Crystal, Symmetry, System, Functional, Average outward displacement of the defect's nearest neighbors [Å], Largest host-atom relaxation distance [Å]
tetragonal hafnium niobium oxide (Hf3NbO8), I-42m, "neutral point defect V_O (10-fold site), calculated in a cell of 24 atoms", DFT-PBE, -0.101, 0.266
hexagonal Be4MnRu intermetallic, P6_3mc, "neutral point defect V_Ru, calculated in a cell of 36 atoms", DFT-PBE, 0.012, 0.130
monoclinic Ti8Si7Ge, C2/m, "neutral point defect V_Ti (site 3 of 3), calculated in a cell of 32 atoms", DFT-PBEsol, -0.054, 0.156
Hf4Ti2SiGeO16, P-4m2, "neutral Ti-on-Hf antisite (site 1 of 3), 24-atom cell", DFT-PBEsol, -0.034, 0.052
orthorhombic Ti4Pt4Ge3Si, Amm2, "neutral point defect V_Ti (site 1 of 3), calculated in a cell of 24 atoms", DFT-PBEsol, -0.017, 0.050
trigonal magnesium zinc oxide (MgZnO2), P3m1, "neutral point defect V_Mg (site 3 of 3), calculated in a cell of 36 atoms", DFT-PBEsol, 0.294, 0.594
chalcopyrite CuInSe2, I-42d, "neutral In vacancy, 32-atom cell", DFT-PBE, -0.152, 0.169
monoclinic indium aluminum nitride (InAlN2), Cm, "neutral point defect V_N (site 1 of 6), calculated in a cell of 36 atoms", DFT-PBEsol, 0.033, 0.625